Q: What does HISS + transition-state theory with a kT/h prefactor give for a dangling bond of As3≡Ga• type near the In0.5Ga0.5As(110)/Al2O3 interface (0.8 Å into the In0.5Ga0.5As from interface 2, the lower (110) face of In0.5Ga0.5As against Al2O3, total charge 0, reaction: Ga-H → H in one of that atom's back bonds) (remark: one path at one site in one model; the bonds that change differ from those named; not checked against measurements)?
A: The log10 of the zero-point-corrected forward rate per second (at 125 °C) is -7.6, the log10 of the zero-point-corrected forward rate per second (at 400 °C) is 1.0, the log10 of the zero-point-corrected reverse rate per second (at 125 °C) is 7.2 and the log10 of the zero-point-corrected reverse rate per second (at 400 °C) is 9.8.